DFT results

Within r²SCAN+U, K3NpO2F5 (I41/a) is found to have a net magnetization of 0.09 Bohr magnetons per atom.
V2WS6 (C2/m) was studied in r²SCAN+rVV10, where its net magnetization equals 0.00 Bohr magnetons per atom.
Pd14Te (P-1) was studied in r2SCAN, where its net magnetization equals 0.22 Bohr magnetons per atom.
Within r2SCAN, Y3PdAl3 (C2/m) is found to have a net magnetization of 0.09 Bohr magnetons per atom.
Within r2SCAN, Y5Ga2 (C2/c) is found to have a net magnetization of 0.42 Bohr magnetons per atom.
Within r2SCAN, La4Ge2Bi (I-42d) is found to have a net magnetization of 0.10 Bohr magnetons per atom.
LaCo3Zn2 (P6/mmm) was studied in r2SCAN, where its net magnetization equals 0.69 Bohr magnetons per atom.
Within r2SCAN, Bi6CrO12 (R-3) is found to have a net magnetization of 0.00 Bohr magnetons per atom.
Within r2SCAN, Cr3Ga (Pm-3n) is found to have a net magnetization of 0.00 Bohr magnetons per atom.
V3Co4Ga (P4/mmm) was studied in r2SCAN, where its net magnetization equals 0.75 Bohr magnetons per atom.
BaSrNi3 (P3m1) was studied in r²SCAN+rVV10, where its net magnetization equals 0.10 Bohr magnetons per atom.
Ba8Sr6Ni (R-3) was studied in r2SCAN, where its net magnetization equals 0.09 Bohr magnetons per atom.
K4PuO5 (P-1) was studied in r²SCAN+U, where its net magnetization equals 0.20 Bohr magnetons per atom.
Sc3Mg2 (P4/mmm) was studied in r2SCAN, where its net magnetization equals 0.00 Bohr magnetons per atom.
Within r²SCAN+rVV10, RbNa2Np3S8 (Cm) is found to have a net magnetization of 0.57 Bohr magnetons per atom.
Within r2SCAN, NaAmP2S6 (P-1) is found to have a net magnetization of 0.60 Bohr magnetons per atom.
Rb2GaPuCl6 (P21/c) was studied in r²SCAN+U, where its net magnetization equals 0.50 Bohr magnetons per atom.
Rb2WOCl5 (I4mm) was studied in r²SCAN+U+rVV10, where its net magnetization equals 0.00 Bohr magnetons per atom.
Within r²SCAN+U, Cu2Cr2O7 (C2/c) is found to have a net magnetization of 0.00 Bohr magnetons per atom.
Within r2SCAN, Sc6Sn2As (P-62m) is found to have a net magnetization of 0.49 Bohr magnetons per atom.
Within r²SCAN+U, Mn3O4(OH)2 (C2/m) is found to have a net magnetization of 0.00 Bohr magnetons per atom.
InUF6 (Fm-3m) was studied in r²SCAN+U, where its net magnetization equals 0.00 Bohr magnetons per atom.
Y2Fe5Co12 (R-3m) was studied in r2SCAN, where its net magnetization equals 1.73 Bohr magnetons per atom.
Within r2SCAN, Mn4Co11Ge5 (R-3m) is found to have a net magnetization of 1.30 Bohr magnetons per atom.
V2IrPt8 (C2/m) was studied in r2SCAN, where its net magnetization equals 0.15 Bohr magnetons per atom.
Within r2SCAN, WPd6Al (P4/mmm) is found to have a net magnetization of 0.08 Bohr magnetons per atom.
Within r2SCAN, CrPdP (P-62m) is found to have a net magnetization of 1.06 Bohr magnetons per atom.
Ti4Co5Ni (P4/mmm) was studied in r2SCAN, where its net magnetization equals 0.34 Bohr magnetons per atom.
Mg2CoWO6 (P21/c) was studied in r²SCAN+U, where its net magnetization equals 0.00 Bohr magnetons per atom.
La2NiNpS5 (Cmc21) was studied in r2SCAN, where its net magnetization equals 0.00 Bohr magnetons per atom.
GdYAs2 (R-3m) was studied in r²SCAN+rVV10, where its net magnetization equals 1.75 Bohr magnetons per atom.
TiAg3Zn4 (P4/mmm) was studied in r2SCAN, where its net magnetization equals 0.00 Bohr magnetons per atom.